DFT results

α-cristobalite SiO2(101) with 2.4 OSiMe3 and 2.4 OH per nm², C atom (in C5H8O2; bonded to O and 2 C, and to C of the surface) of reacted acetylacetone (enol) (turned into C6H11O2 (with CH3 from the slab, on Si)), coverage 0.61 per nm² by PBEsol ΔSCF on r2SCAN+rVV10 geometries (remark: not checked against measurements; one of several forms of this termination; other products may be lower) => core-level C 1s binding-energy shift (relative to C bonded to O and 2 C in gaseous Hacac, 1.31, 1.38 and 1.49 Å from its heavy neighbours) -1.35 eV